First-principles data

According to r2SCAN, Ba₂CuO₂Se in P4/mmm has a B_0 of 69 GPa. At the r2SCAN level, orthorhombic Ba₂SiO₄ shows a B_0 of 80 GPa. According to r2SCAN, ZrFe₄Si₂ in Pnnm has a B_0 of 149 GPa.